Computed values

We ran DFT (PBEsol) on trigonal IrRbSbO6 (P312, No. 149) ([11-20], [0001] shear strain component = +3.6%) (remark: doubtful) and found that its E_strain is 0.785 meV atom⁻¹ and its shear stress is 0.400 GPa.
When orthorhombic AgPtIr2Mo4 (Pmm2, No. 25) ((001) biaxial strain, ε = +1.5%) is calculated with optB88-vdW, the D(E) averaged from about 0.2 eV below to about 0.2 eV above E_F is 0.606 states/eV per atom.
We ran r2SCAN meta-GGA on orthorhombic PbAg2Se3 (Cmc21, No. 36) (remark: doubtful: it includes the strain energy of another functional's geometry) and found that its formation enthalpy is -0.17 eV/atom.
We ran r2SCAN meta-GGA on Cr3Fe (Pm-3n) (remark: doubtful) and found that its average volume per atom is 11.0 Å^3/atom.
We ran rVV10 on SiHBr3 (P63) (at 2 GPa) and found that its average volume per atom is 25.0 Å^3/atom.
When FePdS2 (P-6m2) is calculated with HISS, the theoretical band gap is 0.00 eV.
We ran r2SCAN meta-GGA on Ag2SiTe3 (Imm2) (+0.75% uniaxial strain along [100]) and found that its a is 4.399 Å, its cell length b is 13.08 Å, its c-axis lattice parameter is 6.368 Å, its crystallographic density D_x is 5.681 g/cc, its ⟨d_NN⟩ is 2.612 Å and its minimum first-shell coordination distance d_min of Te is 2.497 Å.
We ran DFT (PBEsol) on ordered inverse spinel TiZn2O4 ((001) biaxial strain, ε = +0.75%) (remark: doubtful) and found that its direction-averaged hole mass m_h (harmonic mean) is 1.684 m_e.